Computed values

crystal & space group & theory & result \\
\hline
SrAc$_2$H$_4$S$_2$ & I4/mmm, no. 139 & DFT (r2SCAN) & avg. Bader charge (Sr) 1.53 e; avg. Bader charge (Ac) 2.05 e; avg. Bader charge (H) -0.72 e; avg. Bader charge (S) -1.38 e \\
Mg2SiTe4 & Pnma & r2SCAN+rVV10 & avg. Bader charge (Mg) 1.64 e; avg. Bader charge (Si) 0.93 e; avg. Bader charge (Te) -1.05 e \\
Ni$_{14}$RhGe & Amm2, no. 38 & DFT (r2SCAN) & avg. Bader charge (Ni) 0.01 e; avg. Bader charge (Rh) -0.41 e; avg. Bader charge (Ge) 0.25 e \\
ZnIrF$_6$ & P$\bar{3}$1c, no. 163 & DFT (r2SCAN) & avg. Bader charge (Zn) 1.57 e; avg. Bader charge (Ir) 2.20 e; avg. Bader charge (F) -0.63 e \\